DFT results

| formula | system | theory | remark | result |
|---|---|---|---|---|
| InGaZnO$_{4}$ (amorphous, 6.9 surface OH per nm²) | surface In atom (bonded to 5 O; 4.2 Å below the adsorbate-free surface's top heavy atom) beside reacted SiCl4 (split into Cl3Si (on O) and Cl (on Ga)), coverage 0.86 per nm² | r2SCAN on r2SCAN+rVV10 geometries | one small patch, and a learned potential made the glass; the surface is metastable, as it has a lower form; other products may be lower | ground-state q$_{Bader}$(In) 1.88 e; final-state Bader charge of In, including the core-hole charge 2.30 e |
| a-SiO$_{2}$ with an OH site density of 4.1 sites/nm² | reaction [C2H3O2]* + HfCp2Cl2 → Cl* + [C2H3O2]Hf(C5H5)2Cl (HfCp2Cl2 = dichlorobis(cyclopentadienyl)hafnium) at a full inhibitor layer of acetic acid (bound by AcOH + OH* → C2H3O2* + H2O; 3.4 per nm²), 1.45 nm² cell | optB88-vdW//r2SCAN+rVV10 | not checked against measurements; one patch of a glass that a learned potential made; the slab has a lower form | E(separated products) − E(separated reactants) 0.44 eV |
| Al at the Σ7 (0001) twist grain boundary in hcp Ru | substituting on the most compressed Ru site, one solute atom per 1.33 nm² | DFT (r2SCAN) | this method missed its lab check | E$_{seg}$ vs. substitutional solute in bulk Ru (E$_{seg}$ < 0: segregation favored) -0.17 eV |
| a-HfO$_{2}$ with an OH site density of 6.7 sites/nm² | reaction MoCl5 → MoCl4* + Cl*, 1.19 nm² cell | rev-vdW-DF2//r2SCAN+rVV10 | not checked against measurements; one patch of a glass that a learned potential made; other bonds change too | energy of the adsorbed products relative to the separated reactants -3.09 eV |